{"compound": "K2TeI6", "space_group": "#87", "method": "r²SCAN", "electron effective mass [mₑ]": 0.57}
{"compound": "Cs2Hg2S3", "space_group": "#12", "method": "HLE17", "electron effective mass [mₑ]": 0.41}